Simulation summary

| compound | case | functional | remark | core-level As 3d5/2 binding energy (from the vacuum level of the adsorbate-free surface, calibrated to one measured line) [eV] |
|---|---|---|---|---|
| bare GaAs(110) | surface As atom (bonded to 3 Ga, and to Ga of the adsorbate; 0.2 Å below the adsorbate-free surface's top heavy atom; one of 2 alike) beside reacted GaEt3 (split into C4H10Ga (on As) and C2H5 (on Ga)), coverage 0.74 per nm² | HSE06 ΔSCF on r²SCAN+rVV10 geometries | its lab check passed, but had no case like this; its calibration, in a metal, may not carry over; other products may be lower | 45.72 |
| bare InAs(110) | surface As atom (bonded to H and 3 In; 0.4 Å below the adsorbate-free surface's top heavy atom) beside the adsorbed product of the step H2O → OH* + H* (H2O dissociates at a bond to H), coverage 0.64 per nm² | PBEsol ΔSCF on r²SCAN+rVV10 geometries | its lab check passed, but had no case like this; its calibration, in a metal, may not carry over; the product may have lower forms | 45.97 |